First-principles data

crystal  space group  system  lab value  method  remark  result
Ge2IrPd  Pmn21, orthorhombic  -  -  LDA  -  density of states N(E) averaged over approximately E_F ± 0.2 eV 0.192 states/eV per atom
GeInO3(10-10) surface  P-31m, trigonal  13.9-Å-thick slab  -  r2SCAN  -  conduction band minimum below the vacuum level 4.1 eV
Mg2Si  Pnma  -  -  MS-PBEl  -  density of states N(E) averaged over approximately E_F ± 0.4 eV 0.180 states/eV per atom
alpha-GeTe  R3m  V substituting for Ge, 1 in 16  undoped GeTe (R3m): optical gap = 0.5 eV  LDA  -  theoretical largest gap near E_F 0.305 eV; theoretical ε(lowest unoccupied) − ε(highest occupied) 0.305 eV
Ba2Cl6Sr  P-62m, hexagonal  -  -  PBEsol  -  theoretical largest gap near E_F 4.234 eV; theoretical ε(lowest unoccupied) − ε(highest occupied) 4.234 eV
AlGa4N3P2(100) surface  C2, monoclinic  15.4-Å-thick slab  -  vdW-DF3-opt2  -  ionization potential 5.6 eV
F6Fr2NaTl  Fm-3m, cubic  neutral francium vacancy, supercell of 40 atoms  -  r2SCAN  doubtful: the cell's symmetry or starting geometry may have kept it from a lower structure  mean outward NN displacement Δr around the defect 0.085 Å; max. displacement of host atoms 0.089 Å
HgS2TeZn2  P3m1, trigonal  selenium at the tellurium position (next to 4 Zn), 1 of 8 replaced  -  PBEsol0  -  theoretical largest gap near E_F 0.672 eV; theoretical ε(lowest unoccupied) − ε(highest occupied) 0.672 eV
Hg3S2Se  Cm, monoclinic  neutral selenium vacancy, relative to the pure elements, supercell of 36 atoms  -  LDA  doubtful: it includes the strain energy of another functional's geometry  defect formation enthalpy ΔH_f 2.2 eV
NbSe2  Cm, monoclinic  -  -  vdW-DF3-opt2  -  density of states N(E) averaged over approximately E_F ± 0.4 eV 0.748 states/eV per atom
GaMgNbOs(110) surface  F-43m, cubic  19.9-Å-thick slab  -  PBEsol  -  workfunction 4.2 eV
AsAuHLa(11-20) surface  P3m1, trigonal  10.8-Å-thick slab  -  PBEsol  -  specific surface energy 0.9 J m⁻²
Al4Cu4La3  I-42m, tetragonal  cobalt at the copper position, 1 of 12 replaced  -  LDA  -  density of states N(E) averaged over approximately E_F ± 0.4 eV 0.641 states/eV per atom
CuIr2Zr  P4/mmm, tetragonal  neutral copper vacancy, supercell of 32 atoms  -  PBEsol  -  density of states N(E) averaged over approximately E_F ± 0.4 eV 0.739 states/eV per atom
Pb3Th5  P63/mcm, hexagonal  yttrium at the thorium position (8-fold site), 1 of 20 replaced  -  PET-OMat-S (machine-learned potential)  -  substitutional energy -0.4 eV
C5Ta2Ti3(010) surface  Immm, orthorhombic  4.4-Å-thick slab  -  r2SCAN  -  average nearest-neighbor distance 2.116 Å; film thickness measured between the outermost atomic centers 2.289 Å; shortest nearest-neighbor distance 2.062 Å
Y2N  R-3m  (10-11) surface, 8.9 Å film  -  r2SCAN  -  specific surface energy 1.3 J m⁻²
ZrCoSi  P4/nmm  (100) surface, 5.6 Å film  -  PBEsol  -  specific surface energy 2.6 J m⁻²
U2N3  P-3m1  (0001) surface, 17.0 Å film  -  PBEsol  -  density of states N(E) averaged over approximately E_F ± 0.2 eV 1.062 states/eV per atom; spin polarization ratio near the Fermi energy 79.55 %; largest local spin magnetic moment μ_spin 1.149 μB
ClSbTe  P3m1, trigonal  -  -  PET-OMAD-S+D3(BJ) (machine-learned potential)  -  atomic volume 29 Å3/atom
SeSr  P63/mmc, hexagonal  -  SeSr (NaCl type, Fm-3m): density = 4.53 g/cm³ (calculated (X-ray) density)  HSE06  -  lattice parameter a 4.318 Å; unit-cell edge length c 7.663 Å; density 4.470 g/cm³; average nearest-neighbor distance 3.144 Å; mean bond length at the Sr site for 6-fold coordination 3.144 Å
AlCoTi  P63/mmc, hexagonal  -  -  EAM (force field)  doubtful: it relaxed to a cell whose proportions differ from the given one's by over 8%  c44 7.83 GPa; VRH Poisson's ratio 0.402; longitudinal sound speed in the polycrystalline material 4.918 km/s; transverse elastic wave velocity in the polycrystal 1.995 km/s; Debye temperature from elastic constants 271.2 K
InSe3Y(100) surface  P21/m, monoclinic  13.9-Å-thick slab  -  PBEsol  -  specific surface energy 0.2 J m⁻²
SSb4SeTe4  Cm, monoclinic  -  -  rev-vdW-DF2  doubtful: the gap is so narrow that the bands may be inverted  conduction-band effective mass 0.44 m0